C2SnTi (R-3m), -3.6% biaxial strain in the (0001) plane, other dimensions held | PBE | DOS near EF (about ±0.2 eV): 0.228 states/eV per atom | mean Fermi velocity ⟨vF⟩: 5.515 10⁵ m/s | elastic strain energy: 50.31 meV per atom | average in-plane stress (tensile positive): -20.16 GPa